{"compound": "monoclinic hafnium oxide", "system": "(Ti_Hf–N_i) defect complex, charge 0, spin 1/2, about C1 symmetry, nucleus: Hf with 7 O at 2.05 to 2.54 Å and 1 N at 2.45 Å, 2.45 Å from the atom with the most spin", "method": "DD-PBE0 on HSE06 geometries", "remark": "hardly checked against measurements for such a metal; this charge is never the stable one; the isotropic part lacks core polarization", "isotropic hyperfine coupling constant of ¹⁷⁷Hf [MHz]": 5.34, "¹⁷⁷Hf anisotropic hyperfine parameter b (A∥ = a + 2b) [MHz]": 2.29}